Computed values

With DFT (PBEsol), we obtain for monoclinic Ga3AlO6 (Cm) an energy of mixing from Al2O3 and Ga2O3 in the C2/m structure of -3.953 meV/atom.